Calculated properties

Formula, Symmetry, Case, Theory, Remark, Result
Nb3Sc6LiNa2N12, Fmm2, -, GGA-PBEsol, -, transverse sound velocity vt of the polycrystalline aggregate 4.747 km/s; Debye temperature derived from elastic moduli 701.7 K
Hg2Al10NbTaTi2, P4mm, mid pair, BLYP, doubtful: it includes the strain energy of another functional's geometry, pair interaction energy E_int (negative values indicate attraction) -0.627 eV
BiTa4S7, C2/m, near configuration, HSE06+D3(BJ), doubtful: it includes the strain energy of another functional's geometry, pair interaction energy E_int (negative values indicate attraction) -0.222 eV
Rb2TeO2F4, C2/m, -, r²SCAN, -, average volume per atom 17 Å3/atom
α-Nb2C, Pnma, "(010) slab, film thickness 4.6 Å", HSE, -, D(E) averaged from about 0.2 eV below to about 0.2 eV above EF 0.291 states/eV per atom
AcLi2BS4, I-42m, "(100) slab, film thickness 12.6 Å", r2SCAN+D3(BJ)-ATM, -, calculated band gap 2.3 eV
PtS2, R-3m, "ultrathin sheet, layer count 3", TASK, -, reciprocal of the direction-averaged inverse hole effective mass 0.880 m_0
LaMgNO, Pca21, "(100) slab, film thickness 14.2 Å", HISS, -, conduction band minimum below the vacuum level 1.3 eV
Cu5AuPt6, Immm, -, EAM (force field), -, bulk elastic modulus 202 GPa
orthorhombic BeSiN2, -, "(100) slab, film thickness 10.0 Å", HSE, -, mean nearest-neighbour distance 1.676 Å; film thickness (nucleus to nucleus) 8.204 Å; minimum distance between any two atoms 1.558 Å
BaPbSn2O6, Pmm2, "neutral O vacancy (site 4 of 4), 40-atom cell", HSE, -, calculated energy separation between the highest filled and lowest empty states 1.347 eV
Ni2Cu4Al9, P-3m1, "Zn substituting for Cu (next to 8 Al and 3 Ni), 1 in 12", r²SCAN, -, cell parameter a 4.097 Å; unit cell dimension c 14.70 Å; average nearest-neighbor distance at the 11-coordinate dopant site 2.623 Å; relative change in mean atomic volume 0.550 %
Cu3Al, C2/m, -, r²SCAN, -, cell parameter a 5.104 Å; unit-cell edge length b 7.414 Å; unit cell dimension c 3.523 Å; crystallographic density Dx 7.490 g/cm3; mean nearest-neighbour distance 2.552 Å; average distance from Al to its 12 nearest neighbors 2.575 Å
D019 Fe3Ge, -, "manganese-on-germanium substitution (Mn_Ge), substituted fraction x = 1/6", PBEsol+DMFT, -, largest paramagnetic-state d-shell local moment at long times 1.301 μB; max. d-shell μ_inst 2.405 μB
CuAgTeO, P4/nmm, -, GGA-PBEsol, doubtful, D(E) averaged from about 0.2 eV below to about 0.2 eV above EF 0.597 states/eV per atom
InCuBa3, C2/m, "(110) slab, film thickness 8.4 Å", r2SCAN+SOC, -, D(E) averaged from about 0.2 eV below to about 0.2 eV above EF 0.993 states/eV per atom
6R-TaS2, R3m, "Te substituting for S (site 1 of 4), 1 in 16", vdW-DF2, doubtful: it includes the strain energy of another functional's geometry, ΔE_sub 1.9 eV
GaAgSc2, Fm-3m, "neutral gallium-on-silver antisite (Ga_Ag), 32-atom supercell, referenced to the pure elements", DFT-LDA, doubtful: it includes the strain energy of another functional's geometry, E_f -0.5 eV
CuSc4Te, P21/m, "selenium-on-tellurium substitution (Se_Te), substituted fraction x = 1/4", HSE12s, -, D(E) averaged from about 0.4 eV below to about 0.4 eV above EF 0.704 states/eV per atom
Al3Co2RhHf3, P31m, -, AM05, -, D(E) averaged from about 0.4 eV below to about 0.4 eV above EF 0.675 states/eV per atom
GaCrB2O6, R-3, "neutral gallium monovacancy (V_Ga), 40 atoms/cell", GGA-PBEsol, -, net μ_spin per cell 8.999 μB; largest on-site spin moment 2.669 μB
Pd6Ba2SiP, R-3m, -, GGA-PBEsol, -, D(E) averaged from about 0.4 eV below to about 0.4 eV above EF 0.367 states/eV per atom
Zn6S5Se, C222, "neutral native zinc interstitial (Zn_i), 24-atom supercell, referenced to the pure elements", r2SCAN+D4+SOC, doubtful: it includes the strain energy of another functional's geometry, E_f 3.3 eV
GaRh2YSi, P4/nmm, "neutral yttrium monovacancy (V_Y), 30 atoms/cell", GGA-PBEsol, -, D(E) averaged from about 0.4 eV below to about 0.4 eV above EF 0.495 states/eV per atom